Task: estimate the LAK on r2SCAN+rVV10 geometries result for 2H-WSe<sub>2</sub> (space group P63/mmc) with Mo replacing 4.17% of the W atoms (6.7×10²⁰ cm⁻³) (bulk layered material, ordered neutral dopants, lattice constants fixed at pristine r2SCAN+rVV10 values, SOC neglected) (remark: not checked against measurements).
Answer: conduction electron group velocity as a fraction of the undoped band's at the filling level for one electron per dopant atom, corrected for folding by the dopant superlattice 0.97, spectral weight of the unfolded conduction band at the hypothetical E<sub>F</sub> for n = N<sub>dopant</sub> 96 %, Mo-projected weight of the conduction band at the E<sub>F</sub> expected for one electron per dopant 8.8 % and projected weight of the undoped conduction band on the atom to be replaced, at the level one electron per dopant would reach 3.2 %

Q: What does r2SCAN+rVV10 give for the band of the bend of OH bonded to Si (the 2nd highest in wavenumber of 3 such; 2 modes per cell) at the reacting site before the step O-H* + O-MoOCl3* → (O)2MoOCl2* + HCl (earlier: MoOCl4 binds at O-H and loses Cl as HCl) on amorphous SiO<sub>2</sub> with 4.1 OH/nm² (computational cell 1.5 nm² in area) (remark: not checked against measurements; one small patch, and a learned potential made the glass)?
A: The I<sub>IR</sub> per cell (E ⊥ surface) is 6.6 km/mol.

Task: estimate the PBEsol result for Ni randomly substituted for Al in aluminum [Fm-3m] (12.0 defects per 100 lattice sites).
Answer: root-mean-square displacement of atoms from their ideal lattice positions 0.15 Å and largest eigenvalue of the strain tensor relative to the volume-matched perfect crystal, in any cell, accurate to within 2 points 0.9 %

Task: estimate the harmonic transition-state theory on r2SCAN+rVV10//rev-vdW-DF2 result for Ir(CH<sub>2</sub>CHCH<sub>2</sub>)<sub>3</sub>* → Ir(CH<sub>2</sub>CHCH<sub>2</sub>)<sub>2</sub>* + CH<sub>2</sub>CHCH<sub>2</sub>* on Ir(100) (remark: the same calculation in rev-vdW-DF2 missed its lab check on barriers).
Answer: log10 of the forward rate constant in s⁻¹ at 200 °C 6.2, log10 of the forward rate constant in s⁻¹ at 300 °C 7.4, log10 of the forward rate constant in s⁻¹ at 400 °C 8.3, lg(k<sub>rev</sub>/s⁻¹) at 300 °C, site-normalised, unit coverages -31.7 and log10 of the fraction of gas-phase collisions with the surface that lead to reaction at 300 °C 0.0

Task: estimate the r2SCAN result for Nb on Si's site at the Si core of the basal 30° Shockley partial in SiC [P63mc] (4H polytype, Burgers vector 1/3⟨1-100⟩, line along ⟨11-20⟩, glide plane (0001), core structure: glide set, with its core atoms paired along the line, one defect per 12.3 Å of line).
Answer: d<sub>min</sub>(Nb–X) in bulk, X = any neighboring atom, charge state +1 2.02 Å and Löwdin partial charge of Nb in the bulk for the +1 charge state 1.23 e

Task: estimate the r2SCAN molecular dynamics result for one impact of a neutral 25 eV Xe atom on fluorinated monoclinic HfO<sub>2</sub>(-111) surface with 18.3 F atoms per nm² (projectile launched perpendicular to the surface, aimed to miss fluorine at height 1.0 Å by 1.14 Å and hafnium at depth 0.5 Å by 1.30 Å, 0 K substrate, negative depths lie above the highest host atom) (remark: the total energy wasn't well conserved; one trajectory, not a mean).
Answer: potential energy change at 1.3 fs -0.02 eV, potential energy change at 11.6 fs 0.05 eV, potential energy change at 22.3 fs 0.77 eV, potential energy change at 33.1 fs 3.10 eV, potential energy change at 47.1 fs 6.79 eV and potential energy change at 63.2 fs 11.05 eV

Q: What does PBEsol ΔSCF on r2SCAN+rVV10 geometries give for a C atom (in CHO2; bonded to H and 2 O) of reacted HCOOH (split into CHO2 (on Y) and H (on O)) on fluorinated bixbyite Y<sub>2</sub>O<sub>3</sub>(111) with a bridging fluorine density of 3.1 × 10¹⁴ cm⁻² (adsorption density 0.52 nm⁻²) (remark: not checked against measurements; other products may be lower; less sure, as electrons probably drifted into a level that the hole pulls down)?
A: The C 1s BE relative to that of C coordinated to H and 2 O in HCOOH vapor is -2.28 eV.

Q: What does RPBE//r2SCAN+rVV10 give for the ligand transfer F* + Zn(CH3)2 → CH3* + ZnF(CH3), which hands CH3 to a top In atom (originally bonded to 6 F) on InF<sub>3</sub>(01-12) (periodic surface cell, 1.17 nm² in area) (remark: not checked against measurements; the product has a lower form)?
A: The overall reaction energy, separated reactants to separated products is 0.65 eV and the E<sub>des</sub> of the gaseous product is 0.96 eV.

Q: What does r2SCAN give for an O atom (bonded to 1 In, 1 Ga and 1 Zn; 2.96 Å from the defect) at an O vacancy (charge +2; the missing O was bonded to 1 Ga and 3 Zn; nearest metals Zn at 2.0 Å, Zn at 2.5 Å, Zn at 2.8 Å, Zn at 2.8 Å and Ga at 3.0 Å) in amorphous 1:3:6 indium-gallium-zinc oxide (remark: such values missed their lab check; a learned potential made the glass; includes a lasting rearrangement of the glass)?
A: The C_Q (e²qQ/h) of ¹⁷O is 4.33 MHz and the asymmetry parameter η of the electric field gradient tensor is 0.65.

Q: What does r2SCAN molecular dynamics give for the recoil ejection of MoCl from the surface of initially clean Mo(110) with 1.2 Cl atoms added per nm² (recoil of 9.083 eV along the outward normal given to the entire MoCl group with the ligands it shares with neighbours, 10 Mo–Mo and 2 Cl–Mo surface bonds, Mo 1.92 Å beneath the top atom, cell area 0.84 nm², 0 K, one trajectory)?
A: The restoring force on MoCl at 15.28 fs is 3.01 eV/Å, the restoring force on MoCl at 31.53 fs is 3.08 eV/Å, the restoring force on MoCl at 46.52 fs is 2.76 eV/Å, the restoring force on MoCl at 66.53 fs is 2.25 eV/Å, the restoring force on MoCl at 90.99 fs is 2.15 eV/Å and the restoring force on MoCl at 116.7 fs is 1.87 eV/Å.

Q: What does r2SCAN give for an O vacancy with added H near the interface of amorphous SiO2 on amorphous InGaZnO4 (model 2) (3.2 Å into the amorphous InGaZnO4 from interface 1) (remark: one site in one model; the defect moves or rebonds away from this site; an unsure charge correction; a lower structure may be missing; the passivant doesn't stay bonded at the defect; includes a wider rearrangement of the stack; not checked against measurements)?
A: The E<sub>b</sub>(H) at constant q = +2 (vs. free H atom, E<sub>b</sub> > 0 means bound) is 1.34 eV, the binding energy of H relative to a free H atom (positive if bound), Fermi level at the VBM of amorphous InGaZnO<sub>4</sub> is 4.36 eV, the E<sub>bind</sub> of H (isolated-atom reference, positive = stable against loss of the atom), E<sub>F</sub> at mid-gap of amorphous InGaZnO<sub>4</sub> is 3.60 eV and the energy gain on capture of a free H atom (positive if bound), Fermi level at the a-InGaZnO<sub>4</sub> conduction band minimum is 2.85 eV.

Task: estimate the r2SCAN result for an O atom (bonded to 2 Ga and 1 Zn; 3.91 Å from the defect) at an O vacancy holding two H (charge +2; as one H on metal and a hydroxyl; the missing O was bonded to 1 Ga and 2 Zn; nearest metals Ga at 1.7 Å, Zn at 2.1 Å, Zn at 2.1 Å, Zn at 2.9 Å and Zn at 3.8 Å) in Ga-Zn-O in the amorphous phase (Ga:Zn at. ratio 1:1) (remark: not checked against measurements; a learned potential made the glass; without the cell's charged background, about 0.2 eV higher per unit of positive charge; with the core hole its sign may differ).
Answer: O 1s binding energy shift in the initial-state approximation, relative to the O mean in the pristine film 0.07 eV and initial-state contribution to the O 1s binding energy shift, referenced to the same atom with no defect present 0.21 eV

Task: estimate the HSE06 result for an Y<sub>Al</sub> center in luzonite-type AlAs<sub>4</sub>Ga<sub>3</sub> (ordered compound, μ<sub>i</sub> set to the pure elements) (remark: a hybrid suits this metal reservoir poorly; not checked against measurements).
Answer: defect formation energy with E<sub>F</sub> halfway between the VBM and CBM 0.04 eV, stable charge state q at midgap E<sub>F</sub> 0.00 e and charge-state 0 formation energy (E<sub>F</sub> at the VB maximum) 0.04 eV

Q: What does r2SCAN give for zb-Al<sub>0.67</sub>Sc<sub>0.33</sub>N:Ca,Ti with Ca on 8.33% and Ti on 8.33% of cation sites (fully relaxed, single Al<sub>24</sub>Sc<sub>16</sub>Ti<sub>4</sub>Ca<sub>4</sub>N<sub>48</sub> SQS) (remark: not checked against measurements)?
A: The relative energy with respect to the wurtzite phase is 122.4 meV per formula unit.

Q: What does r2SCAN+rVV10 give for an unsupported 6-cation-layer HfO<sub>2</sub> (-111) slab cleaved from the monoclinic P21/c phase (with 2 H2O taken up on each face, doped with 1 Ti for Hf per 44 Å² cell, dopants in the outermost cation layer) (remark: not checked against measurements)?
A: The average bond-vector distortion on doping, cation layer 1 counted from the dopant side is 0.08 Å, the average bond-vector distortion on doping, cation layer 2 counted from the dopant side is 0.02 Å, the average bond-vector distortion on doping, cation layer 3 counted from the dopant side is 0.00 Å, the average bond-vector distortion on doping, cation layer 4 counted from the dopant side is 0.00 Å, the average bond-vector distortion on doping, cation layer 5 counted from the dopant side is 0.00 Å and the average bond-vector distortion on doping, cation layer 6 counted from the dopant side is 0.00 Å.

Task: estimate the r2SCAN on HSE06 geometries result for a Co<sub>Al</sub> center in wurtzite aluminum nitride (charge -1, spin 3/2, about C3v symmetry, nucleus: Al with 4 N at 1.84 to 1.91 Å, 3.06 Å from the atom with the most spin, mean of 3 alike).
Answer: e²qQ/h of ²⁷Al -4.56 MHz and Voronoi atomic spin population ρ 0.004 electrons

Task: estimate the r2SCAN result for an oxygen vacancy close to the interface between SiO<sub>2</sub> and the polar faces of 4H-SiC (model 3) (interface 2, 4H-SiC C face (C face = (000-1)) against amorphous SiO<sub>2</sub>, 3.1 Å into the SiO<sub>2</sub>, site bonded to 2 Si, E<sub>F</sub> = E<sub>V</sub>(4H-SiC), O<sub>2</sub> gas-phase molecules) (remark: one site in one model; not checked against measurements).
Answer: defect formation energy in charge state 0 5.34 eV

Task: estimate the optB86b-vdW on r2SCAN geometries result for Mg on Si's site in Pd2Si [P-62m] (the lowest of the inequivalent sites, rich limits set by the pure elements or spontaneous vacancies, ignoring other compounds) (remark: not checked against measurements).
Answer: defect formation energy of dissolved Mg, Pd-rich chemical potentials, bulk Mg reference -1.78 eV and defect formation energy of dissolved Mg, Si-rich chemical potentials, bulk Mg reference 0.24 eV

Task: estimate the ωB97M-V/SMD//B3LYP-D4 result for the cleavage of the Si–Ge bond by aqueous OH⁻ in the Si(OH)F<sub>2</sub>-GeH<sub>3</sub> cluster model of SiGe (associative pathway, 3 additional explicit waters, etchant concentration 1 mol/L) (remark: this method missed its lab check).
Answer: ΔE<sub>el</sub>(separated reactants → reactant complex) -101.7 kJ/mol, E<sub>elec</sub> rel. to isolated reactants (TS1, Si-O formation, 2 × H transfer) -48.6 kJ/mol, electronic energy of intermediate 1 (adduct) referenced to the infinitely separated reactants -131.0 kJ/mol, second-step (Si–Ge bond scission) transition-state electronic energy relative to the reactants at infinite separation -94.6 kJ/mol, electronic energy of the post-cleavage intermediate Int2 (new ligand on the central atom) relative to the separated-reactant asymptote -112.2 kJ/mol and electronic energy change from the separated reactants to transition state 3 (hydrogen transfer) -98.7 kJ/mol

Q: What does ωB97M-V/SMD//B3LYP-D4 with no outer waters give for [Ti(C<sub>6</sub>H<sub>4</sub>O<sub>2</sub>)(H<sub>2</sub>O)<sub>4</sub>]+ in water (octahedral, doublet, ligand bound by 2 phenolic O; ligand, in any protonation state: catecholate)?
A: The lowest Wiberg bond order from Ti to the ligand's phenolic O is 0.65, the highest Wiberg bond order from Ti to the ligand's phenolic O is 0.66, the smallest Wiberg bond order among the Ti–OH2 bonds is 0.31 and the highest WBI among the Ti–H2O bonds is 0.35.

Q: What does DD-PBE0 on HSE06 geometries give for La on Zr's site next to La on Zr's site in ZrSiO4 [I41/amd] (charge +2, spin 2, about C2 symmetry, nucleus: O with 1 Si at 1.60 Å, 1 Zr at 2.15 Å and 1 La at 2.46 Å, 2.4 Å from the atom with the most spin, mean of 2 alike) (remark: the defect's images may have set the spin's place)?
A: The ¹⁷O isotropic hyperfine coupling constant is -1.69 MHz, the anisotropic ¹⁷O hyperfine coupling constant b (A∥ = a + 2b) is -4.64 MHz, the ¹⁷O NQCC is 3.64 MHz and the Voronoi atomic spin population ρ is 0.102 electrons.

Task: estimate the HSE06 on r2SCAN geometries result for an O atom (bonded to 1 In and 2 Ga; 3.03 Å from the defect) at an O vacancy (charge +2; the missing O was bonded to 1 In and 2 Ga; nearest metals In at 1.9 Å, Ga at 2.2 Å, Ga at 2.7 Å, Ga at 3.4 Å and Ga at 3.5 Å) in amorphous 3:2:1 indium-gallium-zinc oxide (remark: such values missed their lab check; a learned potential made the glass; includes a lasting rearrangement of the glass).
Answer: C_Q (e²qQ/h) of ¹⁷O 4.10 MHz

Q: What does BEEF-vdW on rev-vdW-DF2 geometries give for an ordered monolayer of the sulfonic acid C6H6O3S (R-SO3H → RSO3* + H*, R = phenyl, H* on a surface anion) on bare RuO2(110) (remark: not checked against measurements; r2SCAN+rVV10's magnetism here may be an artefact; a small difference, which magnifies errors; at one density or more, without spin, though the layer may be magnetic)?
A: The ΔE per added molecule (2.55 → 3.40 molecules/nm², ΔE < 0 favorable) is -0.9 eV.

Task: estimate the RPBE ΔSCF on r2SCAN+rVV10 geometries result for a C atom (bonded to 2 H, and to 2 Si and Ti of the surface) of intact adsorbed CH2 on bare TiSi<sub>2</sub> (001) substrate (C54 phase) (adsorption density 0.64 nm⁻²) (remark: not checked against measurements; the thin slab distorts; the surface is metastable, as it has a lower form).
Answer: XPS chemical shift of C 1s vs. C bonded to 4 H in CH<sub>4</sub>(g) (adsorbate-free surface work function added) -2.81 eV

Task: estimate the PBEsol on r2SCAN geometries result for interstitially incorporated Ca in amorphous Zr<sub>2</sub>Al<sub>2</sub>O<sub>7</sub> (Fermi level at the middle of the band gap) (remark: not checked against measurements; a learned potential made the glass).
Answer: preferred charge state 2 e

Task: estimate the r2SCAN+rVV10 result for tungsten diselenide [P6<sub>3</sub>/mmc] (2H structure, (0001)[2-1-10] shear strain applied, other strain components free to relax).
Answer: gap between the layers (at 0% shear strain) 3.254 Å, gap between the layers (at 1.4% shear strain) 3.256 Å, gap between the layers (at 3.5% shear strain) 3.272 Å, gap between the layers (at 5.2% shear strain) 3.294 Å, gap between the layers (at 6.1% shear strain) 3.309 Å and gap between the layers (at 7% shear strain) 3.323 Å

Q: What does rev-vdW-DF2 give for subsurface Cl interstitial in Rh(111) (Cl in its lowest-energy position at 2.15–4.3 Å depth, 1.8 atoms nm⁻²) (remark: metastable, as a structure with a displaced host atom lies over 1 eV lower)?
A: The maximum displacement of the host atoms is 0.40 Å and the host-lattice strain energy is 2.72 eV.

Task: estimate the CCSD(T)//ωB97X-D3(BJ) result for the reaction of IrCl3 with H2O2 to form Ir(OOH)Cl2 and HCl in the gas phase (remark: the same calculation in ωB97M-V missed its lab check on activation energies; the saddle lies below the separated products; strong spin-orbit coupling is left out; its basis overbinds saddles with such heavy atoms, so the barrier is probably too low).
Answer: enthalpy of activation at 298 K (triplet pathway, from separated reactants) -15.0 kJ/mol

Q: What does rev-vdW-DF2//r2SCAN+rVV10 give for the reaction Ga* + 3 F* + 2 Hacnac(g) → Ga vacancy + GaF(acnac)2(g) + 2 HF(g) (acnac = 4-iminopent-2-en-2-olate) at a top Ga atom (originally bonded to 5 F) on five-coordinate site of GaF<sub>3</sub>(01-12) (periodic surface cell, 2.01 nm² in area) (remark: r2SCAN+rVV10 missed its lab check on which materials etch)?
A: The ΔE<sub>rxn</sub> per atom removed (overall reaction) is 2.77 eV.

Task: estimate the rev-vdW-DF2//r2SCAN+rVV10 result for the ligand transfer F* + AlCl(CH3)2 → CH3* + AlFCl(CH3), which hands CH3 to a top Al atom (originally bonded to 3 O and 3 F; already with 1 CH3 in place of as many F) on (0001) surface of fluorinated α-Al<sub>2</sub>O<sub>3</sub>, 15.3 F atoms/nm² (periodic surface cell, 1.37 nm² in area) (remark: r2SCAN+rVV10 missed its lab check on barriers; a lower path may exist; a surface atom is also pulled from its site; other bonds change too; the product has a lower form).
Answer: overall energy barrier, desorption included (largest energy rise from any state to any later state) 1.85 eV

Task: estimate the HSE06 result for oxygen vacancy near the Al<sub>2</sub>SiO<sub>5</sub>/GaN(0001) interface (2.5 Å from interface 2 into the amorphous Al<sub>2</sub>SiO<sub>5</sub>, N-polar (000-1) GaN/Al<sub>2</sub>SiO<sub>5</sub> interface, site with 1 Al + 1 Si neighbours) (remark: one site in one model; a metastable level; not converged with the cell's size; this method missed its lab check; includes rebonding).
Answer: vertical transition level relative to the valence band maximum of GaN, q = +1 → 0 3.69 eV, lattice relaxation energy following the vertical +1 → 0 transition 1.64 eV, vertical transition level relative to the valence band maximum of GaN, q = 0 → +1 0.24 eV, lattice relaxation energy following the vertical 0 → +1 transition 1.82 eV and ΔQ between the relaxed geometries of charge states +1 and 0 8.4 amu^½ Å

Task: estimate the ωB97M-V/SMD//B3LYP-D4 result for the aqueous cleavage of the Si-N bond of Si(OSi(OH)3)(OH)2-NHSiH3 (a cluster model of nitride with silica on it) by water (helped by NH3) (3 further explicit waters, etchant at 1 mol/L, associative path) (remark: this method missed its lab check; ωB97M-V's Si-N barriers are far below those from measured etch rates).
Answer: gas-phase electronic energy component of the Gibbs free energy of activation at 25 °C -74.2 kJ/mol, continuum solvation correction ΔΔG_solv to the free-energy barrier at 25 °C 45.5 kJ/mol, ΔZPVE term in ΔG‡ (25 °C) 17.7 kJ/mol, thermal enthalpy correction to ΔG‡ (excluding ZPE) at 25 °C -10.7 kJ/mol and -TΔS term in the Gibbs free energy barrier at 25 °C 81.0 kJ/mol